Computed values

DFT (PBE) run on Hg2AsCl [P3m1], on the lattice of Cd2AsCl finished: average DOS within approximately ±0.2 eV of the Fermi level = 0.178 states/eV per atom